Simulation summary

Within rev-vdW-DF2, a 2D form of Tl$_{2}$O [R$\bar{3}$m, rhombohedral] (number of layers: 4) is found to have an ionisation energy of 4.86 eV.
A sheet of tetradymite-type Sb2SeTe2 [R-3m] (3 layers) was studied in r2SCAN+rVV10, where its ionisation energy equals 4.67 eV.
Within optB88-vdW, Mg$_{3}$HgGe$_{2}$Se$_{8}$ [C2, monoclinic] (remark: doubtful) is found to have a hole conductivity effective mass (directional harmonic mean) of 0.984 m0.
Within r2SCAN meta-GGA, CoAg [R-3m] (remark: doubtful: it includes the strain energy of another functional's geometry) is found to have an E$_{f}$ of 0.41 eV/atom.
As measured, the (110) surface of GaAs (F-43m) has a surface energy of 0.87 J/m² ((110) face, fracture energy, fracture experiments). Within Tersoff (force field), a zinc-blende GaAs(110) slab [F$\bar{4}$3m, cubic] (16.3-Å-thick slab) is found to have an E$_{surf}$ of 0.92 J m⁻².
Within LAK, a Pb$_{2}$SSe(11$\bar{2}$0) slab [R$\bar{3}$m, rhombohedral] (8.5-Å-thick slab) is found to have an ionisation energy of 4.79 eV.
ReVS₃Te [Pmn2₁, No. 31] was studied in DFT-LDA (remark: doubtful: the gap is so narrow that the bands may be inverted), where its hole conductivity effective mass (directional harmonic mean) equals 1.325 m0.
Within r2SCAN meta-GGA, a LiCoF$_{4}$(010) slab [P2$_{1}$/c, monoclinic] (7.2-Å-thick slab) (remark: not the ground state) is found to have an ionisation energy of 8.23 eV.
A 2D form of Pb$_{3}$SnI$_{8}$ was studied in DFT (PBE), where its ionisation energy equals 6.10 eV.
Within HSE06@PBE, an Al$_{2}$SiO$_{5}$(001) slab [Cmcm, orthorhombic] (13.6-Å-thick slab) is found to have an ionisation energy of 9.20 eV.
An aluminum-for-zinc substitution in BeZnO$_{2}$ [P3m1, trigonal] (substituted fraction x = 1/9) was studied in DFT (PBE), where its substitution energy equals -2.09 eV.
SnGe$_{2}$SiO$_{8}$ [Imm2, orthorhombic] was studied in DFT (PBEsol), where its volume equals 9.7 Å3/atom.